Simulation summary

Within HSE06 ΔSCF on r²SCAN geometries, B at the C position adjacent to Sc at the Si position in 4H-SiC (4H polytype, charge 0, on the C site with 4 Si at 1.88 to 1.90 Å and the Si site with 4 C at 1.88 to 1.89 Å, atom: B with 3 Si at 1.91 to 1.96 Å and 1 Sc at 2.22 Å, part of the defect) (remark: such values missed their lab check, which had only other elements) is found to have a core-level B 1s binding-energy shift (relative to B on Si's site at charge -1) of -1.08 eV.

A B atom (in BCl; bonded to Cl, and to 2 O of the surface) of the adsorbed product of the step O-H* + O-BCl2* → (O)2BCl* + HCl (earlier: BCl3 binds at O-H and loses Cl as HCl) on InGaZnO$_{4}$ (amorphous, 6.9 surface OH per nm²) (coverage 0.86 per nm²) was studied in HSE06 ΔSCF on r²SCAN+rVV10 geometries (remark: not checked against measurements; one small patch, and a learned potential made the glass; the surface is metastable, as it has a lower form; the product may have lower forms), where its core-level B 1s binding-energy shift (relative to B bonded to 3 Cl in gaseous BCl3) equals -3.27 eV.